Computed values

When the removal of one surface atom as GaF3(g) on restructured bare (010) surface of β-Ga2O3 following adsorption of 7.3 molecules of HF per square nanometer (1.37 nm² surface cell) is calculated with HSE06//r²SCAN+rVV10 (remark: not checked against measurements; a rebuilt layer, which a real surface needn't reach; an upper bound), the lowest-energy removal cost among the sites examined, any ligands taken off the surface is 3.48 eV.

When an O atom (bonded to 3 In; 3.55 Å from the defect) at an O vacancy holding one H (charge +1; as H on metal; the missing O was bonded to 3 In; nearest metals In at 1.8 Å, In at 2.1 Å, In at 3.5 Å, In at 3.6 Å and In at 3.6 Å) in a-In-Zn-O (cation ratio In:Zn = 2:1) is calculated with LAK on r²SCAN geometries (remark: such values missed their lab check; a learned potential made the glass; includes a lasting rearrangement of the glass; the sign means little, as η is near 1), the NQCC C_Q for ¹⁷O is -4.46 MHz.